Formula	Symmetry	Functional	Volume [Å^3/atom]
tetragonal rubidium sodium cadmium oxide (RbNaCdO₂)	No. 119	r2SCAN+rVV10	18.1
tetragonal intermetallic FeRh₂Cd	No. 123	r²SCAN	14.8
monoclinic rubidium lead selenide (Rb₂Pb₂Se₃)	No. 15	r2SCAN+rVV10	34.2
monoclinic thallium dysprosium sulfide (TlDy₆S₄)	No. 12	r²SCAN	23.9